First-principles data

r2SCAN gives a V(Cu)⁰ center in Cu₂NiAlS₄ (No. 111) (Cu-rich regime) an E_f of 1.50 eV.
r2SCAN predicts that a Vac(O)⁰ center in NaCu₅V₂O₁₂ (No. 201) (O-rich regime) has an E_f of 0.68 eV.
r²SCAN+rVV10 predicts that a V(Te)⁰ center in Ba₁₃Hg₂Te₁₃ (No. 139) (Te-rich regime) has an E_f of 3.59 eV.
r2SCAN predicts that a V(N)⁰ center in MgAl₂HfN₄ (No. 166) (N-rich regime) has an E_f of 4.31 eV.
r2SCAN predicts that a V(Ni)⁰ center in Lu₁₅Co₁₉Ni₁₄ (No. 160) (Ni-rich regime) has an E_f of 0.09 eV.
r2SCAN predicts that a V(N)⁰ center in ScTiN (No. 166) (N-rich regime) has an E_f of 4.76 eV.
r2SCAN gives a V(Dy)⁰ center in DyRuGeSi (No. 11) (Dy-rich regime) an E_f of 3.98 eV.
r2SCAN predicts that a neutral O vacancy in La4CuAl3O12 (C2/c) (O-rich) has an E_f of 1.75 eV.
r2SCAN predicts that a V(O)⁰ center in calcite-type AlBO₃ (O-rich regime) has an E_f of 7.19 eV.
r²SCAN+rVV10 predicts that a V(In)⁰ center in LiIn₅Se₄S₄ (No. 216) (In-rich regime) has an E_f of 4.07 eV.
r2SCAN gives a V(N)⁰ center in Ta₂₉AsN₅₀ (No. 38) (N-rich regime) an E_f of 0.76 eV.
r²SCAN+rVV10 gives a V(Te)⁰ center in Li₂Sr₃GeTe₂ (No. 164) (Te-rich regime) an E_f of 4.55 eV.
r²SCAN+U gives a Vac(V)⁰ center in V₃(PO₄)₂ (No. 166) (V-rich regime) an E_f of 2.29 eV.
r2SCAN predicts that a neutral N vacancy in Hf29TiO32N18 (Cm) (N-rich) has an E_f of 4.88 eV.
r2SCAN gives a V(Fe)⁰ center in LiFeIr₃Al (No. 38) (Fe-rich regime) an E_f of 2.79 eV.
r2SCAN gives a neutral N vacancy in Hf2ZrN2 (R-3m) (N-rich) an E_f of 3.97 eV.